DFT results

Fe3BO6 (space group Pnma), (100) surface, on: anion
functional: r²SCAN+U
E_ads(H) on an anion: -1.20 eV

VMg4O5(31-2) surface (space group #12), on: anion
functional: r²SCAN+U
E_ads(H) on an anion: 1.77 eV

V2TiO4(310) surface (space group #227)
functional: r²SCAN+U
E_ads(H) on an anion: -0.29 eV

IrSr4O6(11-20) surface (space group #167)
functional: r2SCAN
E_ads(H) on an anion: -0.83 eV

A-Gd2O3(0001) surface, on: anion
functional: r2SCAN
E_ads(H) on an anion: 1.68 eV

Ti2Mn3Li3O10(001) surface (space group #12), on: anion
functional: r²SCAN+U
E_ads(H) on an anion: -0.85 eV

α-Fe2O3(0001) surface, on: anion
functional: r²SCAN+U
E_ads(H) on an anion: -0.86 eV

Mn3Ca2O8(31-1) surface (space group #12)
functional: r²SCAN+U
E_ads(H) on an anion: -1.63 eV

hexagonal perovskite Ta4Ba5O15(0001) surface
functional: r2SCAN
E_ads(H) on an anion: 0.97 eV

Fe9O10(10-3) surface (space group #2)
functional: r²SCAN+U
E_ads(H) on an anion: -0.63 eV

Mo4Y2O15(100) surface (space group #14)
functional: r²SCAN+U
E_ads(H) on an anion: -0.16 eV